First-principles data

compound & symmetry & case & theory & remark & result & observed \\
\hline
polar o-phase (Pca21) Hf$_{0.5}$Zr$_{0.5}$O$_{2}$ (111) film with 5 layers of metal ions and vacuum on both sides & - & polar axis c, Hf and Zr in alternate planes, at -3% biaxial strain, bare, faces named by its polarization as cut & r2SCAN+rVV10 & not checked against measurements; the film left that phase as it relaxed, and what it became depends on the search & spacing between cation layers 1 and 2 (counted from the polarization's positive face) 2.991 Å; spacing between cation layers 2 and 3 (counted from the polarization's positive face) 3.061 Å; spacing between cation layers 3 and 4 (counted from the polarization's positive face) 3.071 Å; spacing between cation layers 4 and 5 (counted from the polarization's positive face) 3.054 Å & - \\
reaction Rh(acac)(CO)2* → Rh(CH3C(O)CHC(CH2)O)(CO)2* + H* on Rh(111) precovered with 5.1 O per nm² & - & 1.57 nm² cell, acac: acetylacetonate & rev-vdW-DF2 & - & C-H distance in the transition state (breaking bond) 1.46 Å; magnitude of the transition state's imaginary frequency (rigid slab) 742 cm-1; net Bader charge on the adsorbate in the transition state -0.12 e; zero-point correction to the forward barrier -0.15 eV & - \\
amorphous SiO2 with 4.1 OH per nm² & - & reaction [C2F3O2]* + Mo(CO)6 → [C2F3O2]Mo(CO)5* + CO at a full inhibitor layer of CF3COOH (bound by CF3COOH + OH* → C2O2F3* + H2O; 3.4 per nm²), 1.45 nm² cell & HSE06-D3(BJ)//r2SCAN+rVV10 & not checked against measurements; one patch of a glass that a learned potential made; the slab has a lower form & reaction energy (from the separated reactants to the adsorbed products) 0.58 eV; reaction energy (from the separated reactants to the separated products) 0.68 eV & - \\
monoclinic hafnium dioxide & - & Ti at the Hf position, charge -2, spin 1, about C1 symmetry, nucleus: Hf with 7 O at 1.97 to 2.29 Å, 3.92 Å from the atom with the most spin & DD-PBE0 on HSE06 geometries & - & net spin on the atom (in its Voronoi cell) 0.009 electrons & - \\
SiMe3(NHSiMe3) adsorbed on fluorinated wurtzite ZnO(10-10), with 11.9 F per nm² & - & 0.50 intact molecules per nm² & ωB97M-V//r2SCAN+rVV10 & not checked against measurements; the surface is metastable, as it has a lower form; a bond of the surface opens & adsorption energy (negative if bound) -1.61 eV & - \\
amorphous In-Ga-Zn-O (In:Ga:Zn = 1:2:1) & - & Ga atom (with a share of the trapped electrons; neighbours O at 1.92, 1.93 and 1.96 Å; nearest metal Ga at 2.58 Å; 1.51 Å from the defect) at an O vacancy (charge 0; the missing O was bonded to 2 Ga and 1 Zn; nearest metals Ga at 1.5 Å, Ga at 1.6 Å, Zn at 2.1 Å, Zn at 3.4 Å and Ga at 3.5 Å) & DFT (r2SCAN) & not checked against measurements; a learned potential made the glass; with the core hole its sign may differ & initial-state Ga 1s binding-energy shift (relative to its element's mean in the defect-free film) 0.46 eV; initial-state Ga 1s binding-energy shift (relative to the same atom without the defect) 0.28 eV & - \\
wz-AlN:Zn,Ti with 8.33% Zn and 8.33% Ti as percentages of all cation sites & - & relaxed lattice parameters and positions (zero stress), one Al$_{40}$Zn$_{4}$Ti$_{4}$N$_{48}$ SQS, no configurational averaging & hybrid DFT (HSE06) & the same calculation in r2SCAN+rVV10 missed its lab check & optical permittivity perpendicular to c 4.53; optical permittivity along c 4.86 & - \\
polar dissociation of an isolated AuCl(PF$_{3}$) molecule to AuCl⁻ and PF$_{3}$⁺ by electron impact & - & - & PBE0-D3(BJ)//ωB97X-D3(BJ) & not checked against measurements & thermochemical threshold energy at 0 K 11.47 eV & - \\
wurtzite AlN with Ca on 12.5% of the cation sites and Si on 12.5% of the cation sites & - & stress-free, one quasi-random Al36Ca6Si6N48 cell, single domain & r2SCAN+rVV10 & not checked against measurements & piezoelectric constant e33 1.42 C/m²; piezoelectric constant e31 -0.53 C/m²; piezoelectric constant e15 -0.37 C/m²; piezoelectric constant e31,f of a clamped film -1.01 C/m² & - \\
layer of adsorbed NH$_{3}$ on β-Mo$_{2}$N(001) with mixed Mo/N termination & - & A = 1.08 nm² & optB88-vdW//rev-vdW-DF2 & not checked against measurements; at best metastable in rev-vdW-DF2 & mean adsorption energy per adsorbate (negative if bound) (9.3 per nm²) -0.78 eV & - \\
bare Ru(0001) versus methylated amorphous SiO2 (a model of SiOCH), with 2.8 Si-CH3 and 1.4 OH per nm² & - & initial uptake of tricarbonyl(trimethylenemethane)ruthenium after the inhibitor 1-hexyne (100 Pa; a layer with a one-molecule gap in each cell wherever it stays), precursor at 10 Pa & transition-state theory on r2SCAN+rVV10 (no better than guessing on published processes) & this method missed its lab check on sticking probabilities; first steps on ideal surfaces, not a film's selectivity; one patch of a glass that a learned potential made; the slab may have a lower form; this approach missed its lab check on selectivity; uptake on Ru(0001) is rough; uptake on SiOCH may be too low & log10 of the uptake rate on Ru(0001) over that on SiOCH (150 °C) -17.4 & - \\
InGaZnO4 & P2/m & Sn on In's site, Ga and Zn ordered in rows, charge +1, on the In site with 6 O at 2.17 to 2.23 Å & DFT (r2SCAN) & such values missed their lab check & initial-state O 1s binding-energy shift from the perfect crystal (mean over 2 atoms 2.1 Å from the defect's centre, the lower in value of 2 sorts there) 0.64 eV; initial-state O 1s binding-energy shift from the perfect crystal (mean over 4 atoms 2.1 Å from the defect's centre, the higher in value of 2 sorts there) 0.69 eV; initial-state O 1s binding-energy shift from the perfect crystal (mean over 2 atoms 3.4 Å from the defect's centre) 0.28 eV & - \\
OH/H-terminated GaAs(110) (one OH on each surface Ga, one H on each surface As) & - & band of the bend of OH bonded to Ga (6 modes per cell), simulation cell of 1.4 nm² & r2SCAN+rVV10 & not checked against measurements & infrared intensity (per cell, field normal to the surface) 110 km/mol & - \\
free-standing rs-MgO(110) (bulk space group Fm-3m, thickness of 10 cation layers) & - & 2×2 cell, with 2 × (O replaced by 2 F) on each face per 50 Å² cell & r2SCAN+rVV10 & not checked against measurements & mean cation Bader charge in cation layer 1 (counted from the surface, mean of both faces) 1.69 e; mean cation Bader charge in cation layer 2 (counted from the surface, mean of both faces) 1.67 e; mean cation Bader charge in cation layer 3 (counted from the surface, mean of both faces) 1.67 e; mean cation Bader charge in cation layer 4 (counted from the surface, mean of both faces) 1.67 e; mean cation Bader charge in cation layer 5 (counted from the surface, mean of both faces) 1.67 e & - \\
gaseous NH2NHCH2 & - & - & ωB97M-V//ωB97X-D3(BJ) & not checked against measurements & adiabatic electron affinity (the anion is in loosely held pieces) 1.36 eV & - \\
NH2 adsorbed on a free monolayer of WS2 & - & coverage 0.72 per nm², intact & r2SCAN+rVV10 & not checked against measurements & adsorption energy (negative if bound) -0.18 eV & - \\
w-Al$_{0.75}$Sc$_{0.25}$N with 18.8% Ge and 6.25% compensating vacancies on the cation sublattice & - & stress-free, single Al$_{24}$Sc$_{12}$Ge$_{9}$N$_{48}$ special quasirandom structure, collective polarization reversal through the hexagonal-BN-like intermediate & DFT-LDA & the same calculation in r2SCAN+rVV10 missed its lab check; real films switch at far lower fields & intrinsic coercive field from the path's steepest slope (forward) 15.5 MV/cm; intrinsic coercive field from the path's steepest slope (backward) 16.2 MV/cm & - \\
Ta(CH$_{3}$)Cl* decomposition to TaCl* and CH$_{3}$* over the N-terminated (10$\bar{1}$1) facet of epsilon-TaN & - & - & RPBE//rev-vdW-DF2 & this method puts whole depositions too far uphill & reaction energy (each species adsorbed separately) -0.03 eV & - \\
Si$_{0.5}$Ge$_{0.5}$(100)-(2×1), with one Cl on each dimer atom & - & etch step (*Si)SiCl3 → *SiCl + SiCl2(g) (SiCl2 leaving; once the site has reacted with 2 Cl2), cell area 1.22 nm² & ωB97M-V//r2SCAN+rVV10 & r2SCAN+rVV10 missed its lab check on desorption; includes the strain of a crowded layer; one random arrangement of the alloy & reaction energy (to the separated products) 0.81 eV & - \\
4H-SiC & P63mc & vacancy of C next to a vacancy of C, 4H polytype, charge +1, spin 1/2, on the hexagonal site of C and the quasi-cubic site of C, about Cs symmetry & DD-PBE0 on HSE06 geometries & - & net spin on all the C atoms 0.34 electrons; net spin on all the Si atoms 0.66 electrons & - \\
a shorted capacitor of tetragonal (P4mm) KNbO3 (001) between Ni-ended NiAl(001) electrodes & - & 17 cation planes thick, ending in KO, CsCl-type NiAl strained to fit the film, abrupt single-domain model, planes counted from the interface that the polarization points away from & r2SCAN+rVV10 & not checked against measurements & density of states at the Fermi level in cation plane 1 0.012 per eV per cation; density of states at the Fermi level in cation plane 2 0.018 per eV per cation; density of states at the Fermi level in cation plane 3 0.00061 per eV per cation; density of states at the Fermi level in cation plane 4 0.0015 per eV per cation; density of states at the Fermi level in cation plane 5 1.9e-05 per eV per cation; density of states at the Fermi level in cation plane 6 0.00016 per eV per cation & - \\
gas-phase reaction GaMe2(SiH3) → GaMe(SiH3) + Me & - & - & a collision-limit estimate on PBE0-D3(BJ) & not checked against measurements & log10 of an upper bound on the high-pressure rate constant in s⁻¹ (200 °C) -15.0; log10 of an upper bound on the high-pressure rate constant in s⁻¹ (300 °C) -9.3; log10 of an upper bound on the high-pressure rate constant in s⁻¹ (400 °C) -5.3 & - \\
rutile titania & - & H at the O position & r2SCAN with HSE06 band edges + a polaron self-interaction correction & the host's gap is unsure; this method missed its lab check & transition level above valence band (+1/0) 3.20 eV; transition level below conduction band (+1/0) 0.18 eV & TiO2 (phase not stated): defect level below the conduction band 20 meV, or 0.02 eV (for H, shallow donor) \\
organosilicate glass (SiCOH) with CH3/Si = 2/3 (Si$_{27}$C$_{18}$O$_{45}$H$_{54}$ model) & - & one H2 molecule, one amorphous cell, at the diffusion path's bottleneck, nearest atom 1.58 Å from its center in the gas-free matrix, minimum penetrant–matrix distance H–H 2.11 Å & PBE0-D3(BJ) on r2SCAN+rVV10 geometries & not checked against measurements; the glass is a bond-switching model & barrier to permeation (highest point of the easiest path through the glass, relative to the free gas) 0.03 eV; barrier to diffusion (highest point of the easiest path through the glass, relative to the lowest site) 0.17 eV & - \\
Si2N2O & Cmc21 & interstitial H, charge 0, spin 1/2, about Cs symmetry, nucleus: Si with 1 O at 1.62 Å and 3 N at 1.72 to 1.73 Å, 3.32 Å from the atom with the most spin, mean of 2 alike & hybrid DFT (HSE06) & this charge is never the stable one & net spin on the atom (in its Voronoi cell) 0.000 electrons & - \\
gas-phase silylation reaction Al(CH$_{3}$)$_{2}$Cl + SiH$_{4}$ → Al(SiH$_{3}$)(CH$_{3}$)$_{2}$ + HCl & - & - & transition-state theory with Eckart tunneling on ωB97M-V//ωB97X-D3(BJ) & not checked against measurements & log10 of the rate constant in cm³ molecule⁻¹ s⁻¹ (100 °C, high-pressure limit) -37.8; log10 of the rate constant in cm³ molecule⁻¹ s⁻¹ (200 °C, high-pressure limit) -32.4; log10 of the rate constant in cm³ molecule⁻¹ s⁻¹ (300 °C, high-pressure limit) -28.9; log10 of the rate constant in cm³ molecule⁻¹ s⁻¹ (400 °C, high-pressure limit) -26.4 & - \\
HfCl$_{4}$ on TiN(111) with the next N layer replaced by a full layer of O & - & 1.08 intact molecules per nm² & r2SCAN+rVV10 & an idealized termination; at best metastable, as a reacted form is lower in r2SCAN+rVV10 & shortest nonbonded distance from adsorbate Hf to surface O 3.60 Å; largest change in Hf-Cl bond length on adsorption 0.004 Å & - \\
Ca-substituted polar orthorhombic HfO$_{2}$ with Ca on 3.12% of cation sites and 1.56% of the O sites vacant to compensate it & - & stress-free, one Hf$_{31}$CaO$_{63}$ SQS, most favourable unconstrained ferroelectric reversal path identified in a cell of 32 f.u. & HSE06 on r2SCAN+rVV10 geometries & not checked against measurements & switching barrier 65.5 meV per formula unit & - \\
a-Si:H supercell of composition H$_{12}$Si$_{108}$ (hydrogen atomic fraction 10%) & - & one H2O molecule, lowest-energy site in one cell, centered 2.54 Å from the nearest atom of the pristine glass, shortest H–H contact 1.83 Å & r2SCAN+rVV10 & not checked against measurements; a learned potential made the glass; for the intact gas, which may also react with the glass & solution energy (from the free gas, negative if bound) -0.57 eV; zero-point correction to the solution energy 0.08 eV & - \\
CH$_{3}$CHCH$_{2}$(a) → CH$_{2}$CHCH$_{2}$(a) + H(a) on the Ir(211) surface with a preadsorbed oxygen density of 3.7 atoms/nm² & - & A = 1.09 nm² & rev-vdW-DF2 & this method missed its lab check on clean surfaces' barriers; the barrier may be too high, as the path starts above the reactants' lowest state; any barrier to entering the layer is left out & energy of the transition state relative to the gas-phase reactant -0.81 eV & - \\
splitting of chemisorbed CH$_{3}$C(C)O into adsorbed CH$_{3}$CC and an oxygen adatom on Al-terminated RuAl(100) & - & - & rev-vdW-DF2 & not checked against measurements & reaction energy (each species adsorbed separately) 0.34 eV & - \\
gallium zinc oxide (amorphous, 5 Ga per 1 Zn) & - & Zn atom (neighbours O at 2.01, 2.04, 2.05, 2.06 and 2.12 Å; nearest metal Ga at 2.93 Å; 5.01 Å from the defect) at an O vacancy (charge +1; the missing O was bonded to 2 Ga and 1 Zn; nearest metals Ga at 1.8 Å, Zn at 2.0 Å, Ga at 2.7 Å, Ga at 3.2 Å and Ga at 3.7 Å) & LAK on r2SCAN geometries & not checked against measurements; a learned potential made the glass; the isotropic part lacks core polarization; this form is never the stable one in HSE06 & isotropic ⁶⁷Zn hyperfine coupling 10.5 MHz; principal ⁶⁷Zn hyperfine value (smallest in size) 9.9 MHz; principal ⁶⁷Zn hyperfine value (middle in size) 10.1 MHz; principal ⁶⁷Zn hyperfine value (largest in size) 11.5 MHz & - \\